Calculated properties

At the PBEsol ΔSCF on r2SCAN+rVV10 geometries level, a surface Al atom (bonded to 3 O, and to Cl of the adsorbate; 0.2 Å below the adsorbate-free surface's top heavy atom) beside intact adsorbed AlMe2Cl on bare amorphous Al2O3 (coverage 0.90 per nm²) (remark: its lab check passed, but had no case like this; one small patch, and a learned potential made the glass; at best metastable, as a reacted form is lower) shows a core-level Al 2p3/2 binding-energy shift (relative to the substrate's own line) of 0.05 eV.